Calculated properties

BaCaOSnSr in Pmm2, m/n superlattice, m = 2, n = 2 / r2SCAN meta-GGA / V/N 28 A^3/atom